Computed values

| compound | symmetry | method | elastic stiffness c44 [GPa] | νH | isotropic aggregate VP [km s⁻¹] | vt (polycrystal) [km s⁻¹] | θD^el [K] |
|---|---|---|---|---|---|---|---|
| HfTiZr4Si4 | #83 | PET-OMat-S (machine-learned potential) | 106.8 | 0.242 | 6.196 | 3.617 | 454.4 |